Computed values

According to r2SCAN, LaIn₂ (P6/mmm) has a density of states at the Fermi energy of 0.54 per eV per atom.